{"formula": "interfacial Ga_Si in the abrupt model of SiO2 on Si(111)", "case": "1.95·10¹⁴ at./cm²", "xc": "DFT (r2SCAN)", "remark": "a nearly equal site gives another shift; energies inside the insulator are largely the cost of charging the slab; an idealized interface; this method failed its lab check", "energy relative to the main interface site (in place of Si, in the interior of Si) [eV]": 0.22, "energy relative to the main interface site (in place of Si, in the sixth atomic layer of Si) [eV]": 0.17, "energy relative to the main interface site (in place of Si, in the third atomic layer of Si) [eV]": 0.00, "energy relative to the main interface site (in place of Si, in the second atomic layer of Si) [eV]": 0.07, "energy relative to the main interface site (in place of Si, in the first atomic layer of Si) [eV]": 0.49, "energy relative to the main interface site (in place of Si, in the interior of SiO2) [eV]": 5.01}
{"formula": "N_Si at the PtSi(001)/Si(001) interface", "case": "0.84·10¹⁴ at./cm²", "xc": "DFT (r2SCAN)", "remark": "another sort of site lies lower; an idealized interface; this method failed its lab check", "energy relative to the main interface site (in place of Si, in the first atomic layer of PtSi) [eV]": 0.00, "energy relative to the main interface site (in place of Si, in the interior of PtSi) [eV]": 2.66, "energy relative to the main interface site (in place of Pt, in the interior of PtSi) [eV]": 0.54}
{"formula": "GaP/Si(001) heterojunction with In replacing an interfacial Si atom", "case": "1.69·10¹⁴ at./cm²", "xc": "hybrid DFT (HSE06)", "energy relative to the main interface site (in place of Si, in the interior of Si) [eV]": 0.91, "energy relative to the main interface site (in place of Si, in the first atomic layer of Si) [eV]": 0.00}
{"formula": "fluorine interstitial at the NiSi(100)/Si(111) interface", "case": "1.3·10¹⁴ at./cm²", "xc": "DFT (r2SCAN)", "remark": "another sort of site lies lower; the contact is strongly strained; an idealized interface; this method failed its lab check", "energy relative to the main interface site (as an interstitial, in the interior of Si) [eV]": 1.29, "energy relative to the main interface site (as an interstitial, in the interface) [eV]": 0.00, "energy relative to the main interface site (in place of Si, in the first atomic layer of Si) [eV]": -0.33, "energy relative to the main interface site (in place of Ni, in the interior of NiSi) [eV]": 2.35, "energy relative to the main interface site (as an interstitial, in the interior of NiSi) [eV]": 2.81, "energy relative to the main interface site (in place of Si, in the interior of NiSi) [eV]": 2.33}
{"formula": "Zn substituting for Ge or Si at the Si0.75Ge0.25/Si(110) heterointerface", "case": "1.19·10¹⁴ at./cm²", "xc": "DFT (r2SCAN)", "remark": "the alloy is an ordered stand-in", "energy relative to the main interface site (in place of Ge, in the second atomic layer of Si0.75Ge0.25) [eV]": 0.05, "energy relative to the main interface site (in place of Ge, in the interior of Si0.75Ge0.25) [eV]": 0.02, "energy relative to the main interface site (in place of Si, in the interior of Si0.75Ge0.25) [eV]": -0.04}
{"formula": "Mg in place of Ge at the interface of GaAs on Ge(110)", "case": "1.46×10¹⁴ per cm²", "xc": "hybrid DFT (HSE06)", "energy relative to the main interface site (in place of Ge, in the interior of Ge) [eV]": 0.42, "energy relative to the main interface site (in place of Ge, in the first atomic layer of Ge) [eV]": 0.00}
{"formula": "Si/Si0.75Ge0.25(001) heterostructure with Pb replacing an interfacial Ge or Si atom", "case": "1.66·10¹⁴ at./cm²", "xc": "DFT (r2SCAN)", "remark": "the alloy is an ordered stand-in", "energy relative to the main interface site (in place of Si, in the second atomic layer of Si) [eV]": 0.00, "energy relative to the main interface site (in place of Si, in the interior of Si) [eV]": 0.03}
{"formula": "Al in place of Si at the interface of WSi2(110) on Si(111)", "case": "1.95×10¹⁴ per cm²", "xc": "hybrid DFT (HSE06)", "remark": "the contact is strongly strained; an idealized interface; the same calculation in r2SCAN failed its lab check", "energy relative to the main interface site (in place of Si, in the interior of Si) [eV]": 1.45, "energy relative to the main interface site (in place of Si, in the third atomic layer of Si) [eV]": 1.12, "energy relative to the main interface site (in place of Si, in the second atomic layer of WSi2) [eV]": 0.00, "energy relative to the main interface site (in place of Si, in the interior of WSi2) [eV]": 0.42}
{"formula": "Te in place of Si at the interface of SiO2 on Si(001), abrupt model", "case": "1.69×10¹⁴ per cm²", "xc": "DFT (r2SCAN)", "remark": "another sort of site lies lower; energies inside the oxide are probably several eV too high; a lone dopant may differ; an idealized interface; this method failed its lab check", "energy relative to the main interface site (in place of Si, in the interior of SiO2) [eV]": 5.24, "energy relative to the main interface site (in place of O, in the interior of SiO2) [eV]": -0.73}
{"formula": "substitutional N on the O site at the Pt(110)/β-Ga2O3(100) interface", "case": "1.89·10¹⁴ at./cm²", "xc": "hybrid DFT (HSE06)", "remark": "a nearly equal site gives another shift; an idealized interface; the same calculation in r2SCAN failed its lab check on Si and Ge", "energy relative to the main interface site (in place of O, in the fifth atomic layer of β-Ga2O3) [eV]": 1.48, "energy relative to the main interface site (in place of O, in the first atomic layer of β-Ga2O3) [eV]": 0.00}
{"formula": "Si in place of Ga at the interface of Pt(001) on GaN(0001)", "case": "1.42×10¹⁴ per cm²", "xc": "DFT (r2SCAN)", "remark": "a nearly equal site gives another shift; a lone dopant may differ; an idealized interface; this method failed its lab check on Si and Ge", "energy relative to the main interface site (in place of Ga, in the interior of GaN) [eV]": 1.31, "energy relative to the main interface site (in place of Ga, in the fifth atomic layer of GaN) [eV]": 0.46, "energy relative to the main interface site (in place of Ga, in the third atomic layer of GaN) [eV]": 0.00, "energy relative to the main interface site (in place of Ga, in the first atomic layer of GaN) [eV]": 0.07}
{"formula": "S substituting for As at the TiN(001)/In0.5Ga0.5As(001) interface", "case": "1.44·10¹⁴ at./cm²", "xc": "DFT (r2SCAN)", "remark": "an idealized interface; this method failed its lab check on Si and Ge", "energy relative to the main interface site (in place of As, in the interior of In0.5Ga0.5As) [eV]": 1.23, "energy relative to the main interface site (in place of As, in the seventh atomic layer of In0.5Ga0.5As) [eV]": 1.09, "energy relative to the main interface site (in place of As, in the third atomic layer of In0.5Ga0.5As) [eV]": 0.68, "energy relative to the main interface site (in place of As, in the first atomic layer of In0.5Ga0.5As) [eV]": 0.00}